First-principles data

crystal, space group, case, theory, remark, result
monoclinic Sn2TaS2Se4, "C2/m, #12", -, LAK, -, density of states within about 0.2 eV of the Fermi level 0.175 states/eV per atom
tetragonal Ir2Fe2TiZrSi2, "P-4m2, #115", -, DFT-r2SCAN, -, formation energy -0.55 eV/atom
beta-SnSe, -, -, DFT-r2SCAN, -, mean electron effective mass 0.19 m_e
triclinic C10H10FeN4O10, "P-1, #2", at 3 GPa, DFT-HSE06, -, net magnetic moment 0.11 μB/atom
orthorhombic WBi2O6, "Aea2, #41", "+2% biaxial strain in the (100) plane, other dimensions held", DFT-PBEsol, -, "hole mass (harmonic mean over directions) 3.277 m_e; energy relative to the unstrained cell 4.960 meV/atom; mean in-plane stress, positive in tension 2.707 GPa"
cubic InCdLi2, "F-43m, #216", -, DFT-r2SCAN, -, density 5.285 g/cm³; mean distance to the nearest neighbour 2.908 Å; lattice constant a 6.717 Å; mean distance from the Cd site to its 8 nearest neighbours 2.908 Å
rhombohedral AgBaCl6, "R-3m, #166", -, LAK, doubtful: it includes the strain energy of another functional's geometry, formation energy -1.26 eV/atom
tetragonal Sn5CuCo4, "P4/mmm, #123", -, DFT-PBEsol, -, volume 15.7 Å³/atom
Zr4Pd3Au, Pm, -, DFT-r2SCAN, -, formation energy -0.65 eV/atom
HI3, P21/m, at 3 GPa, PBEsol+D3(BJ), -, calculated smallest direct gap 0.173 eV
rhombohedral MoIn6O12, "R-3, #148", -, DFT-r2SCAN, doubtful, mean electron effective mass 2.43 m_e
tetragonal Ni2PdPtMn2, "P4/mmm, #123", at 4 GPa, DFT (LDA), -, density of states within about 0.2 eV of the Fermi level 1.383 states/eV per atom; spin polarisation near the Fermi level 14.44 %; largest spin moment on one atom 3.067 μB; orbital moment of the most magnetic element 0.015 μB
Sb4Te3, R-3m, -, N12, -, volume 31.8 Å³/atom
Ca3Y2MoO9, P-3m1, -, r2SCAN-L, doubtful, mean electron effective mass 0.88 m_e
monoclinic HfBaAsPO8, "Cm, #8", +0.8% biaxial strain in the (100) plane, B3LYP, -, calculated band gap 6.69 eV
InNbF8, Amm2, -, rev-vdW-DF2, -, mean electron effective mass 0.65 m_e